First-principles data

r2SCAN meta-GGA gives ZrTi2Ni9 (space group R-3m) a superconducting T_c for a Coulomb pseudopotential of 0.10 of 0.00 K and a superconducting T_c for a Coulomb pseudopotential of 0.16 of 0.00 K. r²SCAN+rVV10 predicts that Sr2ZnBiN (space group P21/m) has a root-mean-square displacement of Sr along one axis at 298 K of 0.099 angstrom, a root-mean-square displacement of Zn along one axis at 298 K of 0.102 angstrom, a root-mean-square displacement of Bi along one axis at 298 K of 0.098 angstrom and a root-mean-square displacement of N along one axis at 298 K of 0.106 angstrom.